DFT results

beta-oxygen (R3̄m, #166) by LDA+SOC (remark: doubtful) → effective mass of electrons 3.89 m_e
C₆H₆S₆ (P2₁/c, #14) by r2SCAN+D3(BJ) → effective mass of electrons 1.49 m_e
Ag₂CdSiS₂Se₂ (C2, #5) by mBJ → effective mass of electrons 0.25 m_e
CaMgPH (R-3m), +1% biaxial strain in the (0001) plane by TPSS → effective mass of electrons 0.50 m_e
C4H3P3 (Pc) by r2SCAN+D4 → effective mass of electrons 0.90 m_e
Pb₂Cd₆Se₇S (Cm, #8) by MS0 → effective mass of electrons 0.29 m_e
α-stannous selenide, shear strain of +1.12% between the [010] and [001] directions by GLLB-SC → effective mass of electrons 0.22 m_e
C₈H₄Cr₂Se₈P₂ (Cmce, #64) by rVV10 → effective mass of electrons 2.04 m_e